Crystal & System & Functional & Remark & Result \\
\hline
WOBr3 adsorbed on the W(110) surface & - & rev-vdW-DF2 & this method missed its lab check on binding energies; a bond is so stretched that an adsorbate may be little more than its pieces; some starts fell apart, so it may be short-lived & harmonic free energy of adsorption at 10 Pa (200 °C) -3.79 eV; harmonic free energy of adsorption at 10 Pa (300 °C) -3.48 eV; harmonic free energy of adsorption at 10 Pa (400 °C) -3.17 eV \\
oxygen vacancy with incorporated nitrogen near the interface between amorphous Al2O3 and the amorphous InGaZnO4 beneath it & d_int = 1.2 Å (in a-Al2O3, from interface #1) & DFT-HSE06 & one site in one model; shallow levels aren't counted; includes a wider rearrangement of the stack & stable charge with the Fermi level at the VBM of amorphous InGaZnO4 4 e; stable charge with the Fermi level at the CBM of amorphous InGaZnO4 -1 e \\
the gas-phase reaction Ti(OMe)3(OiPr) → Ti(OH)(OMe)3 + propene & - & ωB97M-V//PBE0-D3(BJ) & not checked against measurements & reaction enthalpy at 298 K 69.4 kJ/mol; Gibbs energy of reaction at 298 K and 1 bar 15 kJ/mol; Gibbs energy of reaction at 500 K and 1 bar -24 kJ/mol; Gibbs energy of reaction at 700 K and 1 bar -64 kJ/mol \\
unsupported 8-cation-layer (110) slab cleaved from ferroelectric o-ZrO2 (Pca21) & polar axis [001], NH3-covered surfaces (1 NH3/37 Å² each) & r2SCAN+rVV10 & not checked against measurements & surface stress along the cell's 5.08 Å edge (positive if tensile) -1.91 N/m; surface stress perpendicular to the cell's 5.08 Å edge (positive if tensile) 0.65 N/m; magnitude of the shear surface stress along the cell's 5.08 Å edge 0.01 N/m \\